monoclinic Cd₄MgS₂Se₃ (Cm) was studied in optB88-vdW, where its calculated widest gap near the Fermi level equals 0.779 eV and its calculated gap between filled and empty levels equals 0.779 eV.
Experiment gives undoped AsB (cubic, F-43m) a band gap of 1.81 eV. Within TASK, the point defect Mn_B in cubic AsB (1 in 27) is found to have a calculated widest gap near the Fermi level of 0.663 eV and a calculated gap between filled and empty levels of 0.000 eV.